Task: estimate the r2SCAN+DMFT at 600 K with no U on the anions result for NiNb2Te2O10 [P-1].
Answer: threshold energy hν for an absorption coefficient of 5 per μm (insulator, DMFT) 3.4 eV, DMFT solar absorptance of a 200 nm film 3.7 %, α_DMFT(λ = 633 nm) 0.0 per μm, R(633 nm) from DMFT 17 % and PM-state gap in the DMFT optical-response calculation 2.6 eV

Q: What does HSE give for TlPm3Te2 [C2/c] (remark: 4f levels left out)?
A: The theoretical bandgap energy is 0.00 eV.

Task: estimate the r²SCAN result for BaZn3Al2 [P6/mmm].
Answer: shear modulus of elasticity 33 GPa and modulus of elasticity in tension 82 GPa

Task: estimate the r2SCAN+rVV10 result for a (110) slab of Ca3SnTe4 [P4/mmm].
Answer: E_surf 0.42 J m-2

Task: estimate the Boltzmann equation in r2SCAN+rVV10 result for Cu2MgGeTe4 [I-42m].
Answer: Wigner coherence term as a fraction of the total lattice thermal conductivity at 300 K (r2SCAN, Boltzmann transport) 1.23 %, highest-to-lowest directional ratio of lattice thermal conductivity κl at 300 K obtained by solving the BTE with r2SCAN force constants 1.28, lattice thermal conductivity along the least conductive direction at 300 K (BTE, r2SCAN) 5.22 W m-1 K-1, average relative linewidth ⟨Γ/ω⟩ at 300 K from the r2SCAN phonon Boltzmann equation 1.33 % and r²SCAN+rVV10 κl,avg at T = 300 K 6.19 W m-1 K-1

Task: estimate the GGA-PBEsol result for LaCuSi [P63/mmc].
Answer: ΔHf -0.62 eV atom⁻¹

Q: What does r2SCAN+rVV10 give for a (111) slab of Na5WO4N [Cmc2_1] (remark: perhaps lowered by a distortion)?
A: The E_surf is 0.79 J m-2.

Task: estimate the DD-r2SCANH with spin-orbit coupling result for GaV3O9 [C2/c].
Answer: theoretical bandgap energy 5.08 eV

Q: What does r2SCAN+rVV10 give for MgSeO4 [Cmcm]?
A: The D_calc is 3.90 g cm⁻³, the decomposition energy ΔEd (compound minus competing phases) is -80 meV/atom and the cohesive energy Ec is 4.27 eV atom⁻¹.

Q: What does HSE give for Ca4GdSe5 [I4/mmm]?
A: The theoretical bandgap energy is 0.00 eV.

Task: estimate the Boltzmann equation in r2SCAN+rVV10 result for Cu2ZnSiTeSe3 [Cm].
Answer: Wigner coherence term as a fraction of the total lattice thermal conductivity at 300 K (r2SCAN, Boltzmann transport) 1.84 %, highest-to-lowest directional ratio of lattice thermal conductivity κl at 300 K obtained by solving the BTE with r2SCAN force constants 1.13, lattice thermal conductivity along the least conductive direction at 300 K (BTE, r2SCAN) 5.42 W m-1 K-1, average relative linewidth ⟨Γ/ω⟩ at 300 K from the r2SCAN phonon Boltzmann equation 2.00 % and κl,avg (300 K, phonon BTE, r2SCAN) 5.70 W m-1 K-1

When ZnSiP2 (I-42d) is measured, the electronic permittivity is 9.6 (in the basal plane).
Q: What does r²SCAN give for chalcopyrite zinc silicon phosphide?
A: The r2SCAN electronic dielectric constant is 9.49.

Q: What does an optimally tuned hybrid (PBE-based, with a spin-orbit correction) give for defect chalcopyrite zinc thiogallate?
A: The min. direct gap minus Eg (optimally tuned hybrid DFT) is 0.00 eV.

Q: What does r2SCAN+rVV10 give for a (130) slab of KTbZnTe3 [Cmcm]?
A: The E_surf is 0.40 J m-2.

Q: What does r2SCAN+U with the gap of VASP's G₀W₀@r2SCAN, with independent particles give for NiWO4 (nickel tungstate) [P2/c] (gap: G0W0, wavelength: 193, period: 100, width: 30, height: 150)?
A: The index of refraction of the film at 193 nm is 1.88 and the extinction coefficient k of the film at 193 nm is 1.33.

Task: estimate the the Bethe-Salpeter equation for an X-ray absorption spectrum (on r2SCAN's bands) result for Cs2AgGaF6 [R-3m] (remark: at one of F's 2 sites).
Answer: σ_abs at the first F K-edge XAS peak (BSE) 0.77 Mb

Q: What does r²SCAN give for a (103) slab of Ca5GeSi2 [I4/mcm]?
A: The E_surf is 0.92 J m-2.

Task: estimate the optB86b-vdW result for LaTe3 (lanthanum tritelluride) [Cmcm].
Answer: magnetic moment 0.00 μB/atom

Q: What does the Bethe-Salpeter equation for an X-ray absorption spectrum (on r2SCAN's bands) give for high-temperature monoclinic bismuth phosphate (remark: at one of O's 3 sites)?
A: The σ_abs at the first O K-edge XAS peak (BSE) is 1.69 Mb.

Task: estimate the r²SCAN result for Mo2Ga5 [P4/mbm].
Answer: shear modulus of elasticity 75 GPa and modulus of elasticity in tension 193 GPa

Task: estimate the r²SCAN result for Ti6AlGe [P-6m2].
Answer: volume 16.2 Å^3/atom

Q: What does r2SCAN+U give for NiTaO3 [P-1]?
A: The shear modulus of elasticity is 32 GPa and the modulus of elasticity in tension is 87 GPa.

Task: estimate the AMSET without the carriers' screening of phonons (r2SCAN's bands fitted to HSE06's, with spin-orbit coupling) result for NaZn2InTe4 [I-42m].
Answer: relative contribution of polar optical phonons to hole scattering in the pure crystal at 600 K 94 %, thermoelectric power factor (PF) anisotropy ratio, best/worst axis, with hole doping optimized for the best axis (AMSET, T = 600 K) 1.0, AMSET best-axis power factor S²σ at optimal hole doping at 600 K 10.4 μW/(cm K²), electrical conductivity σ computed with AMSET for 10¹⁹ cm⁻³ hole doping at 600 K 25 S/cm and AMSET carrier mobility at a p-type doping level of 10¹⁹ cm⁻³ and T = 600 K 15 cm2/V·s

Q: What does HSE06, on the structure from r2SCAN+U give for WO(PO4) [Pna2_1]?
A: The electronic dielectric constant is 4.29.